PBEsol+D3(BJ) run on Ga4SeS3 [Cm], sheet, 2 layers finished: hole effective mass mh* harmonically averaged over directions = 3.951 m_e
SevenNet-0 (machine-learned potential) run on aluminium niobate [Cmmm, orthorhombic], F_O center (next to 1 Al and 2 Nb), 1-in-16 replacement finished: ΔE_sub = -0.61 eV